formula & space group & functional & optical dielectric constant (real part, 633 nm) & imaginary part of the relative permittivity at 633 nm \\
\hline
hexagonal Ti6AuSb2 & #189 & r2SCAN meta-GGA & -1.6 & 21 \\
rhombohedral Sr3Pd7Ga2 & #166 & r2SCAN meta-GGA & -2.4 & 19 \\
HfZrC & C2/m & r2SCAN meta-GGA & 2.8 & 13 \\
orthorhombic TiFe2Pt3 & #47 & r2SCAN meta-GGA & 4.0 & 33 \\
monoclinic BaSr2Au2 & #11 & r2SCAN meta-GGA & -7.3 & 8.5 \\
Ti2AlN & R3m & r2SCAN meta-GGA & 3.7 & 17 \\
monoclinic La4Ni2Ag3 & #10 & r2SCAN meta-GGA & -4.3 & 15 \\
orthorhombic Ca2AgAu & #38 & r2SCAN meta-GGA & -5.7 & 11 \\